Computed values

perovskite BaTiO3 with 7 Zr for Ti in 8 formula units, one quasi-random cell, stress-free, space group R-3, pseudocubic axes a ≤ b ≤ c by DFT (LDA) (remark: the same calculation in r2SCAN+rVV10 missed its lab check; functionals disagree on whether it's polar) → soft phonon frequency for polarization along a 46 cm-1, wavenumber of the soft transverse optical phonon polarised along b 46 cm-1, soft-mode frequency (E ∥ c) 46 cm-1, soft-mode fraction of the ionic dielectric constant along a 0.37, soft-mode fraction of the ionic dielectric tensor component ε_ion,bb 0.37, soft-mode fraction of the ionic dielectric constant along c 0.37
SrTiO3–BaTiO3 perovskite superlattice with (111) orientation, space group R3m, 1 then 3 cation planes repeated, stress-free, pseudocubic axes c ≥ b ≥ a by DFT (LDA) (remark: the same calculation in r2SCAN+rVV10 missed its lab check; the cell is polar, so this may be a frozen ferroelectric's response; omits the quantum motion that keeps real SrTiO3 non-polar) → soft phonon frequency for polarization along a 88 cm-1, wavenumber of the soft transverse optical phonon polarised along b 89 cm-1, soft-mode frequency (E ∥ c) 89 cm-1, soft-mode fraction of the ionic dielectric constant along a 0.32, soft-mode fraction of the ionic dielectric tensor component ε_ion,bb 0.19, soft-mode fraction of the ionic dielectric constant along c 0.19
rutile TiO2, (110) film at -2% biaxial strain, space group Imma, the ideal rutile cell's axes a ≤ b by r²SCAN+rVV10 (remark: this method missed its lab check; r2SCAN+rVV10 missed a lab check of how strain shifts anatase's soft mode; undoped rutile TiO2 comes out much too soft) → soft phonon frequency for polarization along a 108 cm-1, wavenumber of the soft transverse optical phonon polarised along b 108 cm-1, soft-mode frequency (E ∥ c) 109 cm-1, soft-mode fraction of the ionic dielectric constant along a 0.26, soft-mode fraction of the ionic dielectric tensor component ε_ion,bb 0.26, soft-mode fraction of the ionic dielectric constant along c 0.39
rutile TiO2, (110) film strained 50% of the way to the lattice of MoO2, space group Imma, the ideal rutile cell's axes a ≤ b by DFT (PBEsol) (remark: the same calculation in r2SCAN+rVV10 missed its lab check; r2SCAN+rVV10 missed a lab check of how strain shifts anatase's soft mode; undoped rutile TiO2 comes out much too soft) → soft phonon frequency for polarization along a 119 cm-1, wavenumber of the soft transverse optical phonon polarised along b 119 cm-1, soft-mode frequency (E ∥ c) 109 cm-1, soft-mode fraction of the ionic dielectric constant along a 0.15, soft-mode fraction of the ionic dielectric tensor component ε_ion,bb 0.15, soft-mode fraction of the ionic dielectric constant along c 0.23